Computed values

| formula | system | theory | remark | result |
|---|---|---|---|---|
| reaction Ru(PhEt)* → Ru* + PhEt* on Ru(0001) | PhEt: ethylbenzene | r2SCAN+rVV10//rev-vdW-DF2 | the same calculation in rev-vdW-DF2 missed its lab check; DFT didn't follow the whole path | activation barrier from the adsorbed reactant 0.79 eV |
| the reaction CH3O* → CH3* + O* on Pt(111) | - | RPBE//rev-vdW-DF2 | - | activation barrier from the adsorbed reactant 1.43 eV |
| elementary step BHOH* + * → BH* + OH* on Mo(111) | - | rev-vdW-DF2 | this method missed its lab check | activation barrier from the adsorbed reactant 0.49 eV |
| H<sub>2</sub>(ads) → 2 H(ads) on Ir(111) | - | optB88-vdW//rev-vdW-DF2 | the same calculation in rev-vdW-DF2 missed its lab check; a stray imaginary mode, so a lower structure may lie near; the saddle is mainly another motion than the bond's breaking | activation barrier from the adsorbed reactant 0.07 eV; energy of the transition state relative to the gas-phase reactant 0.01 eV |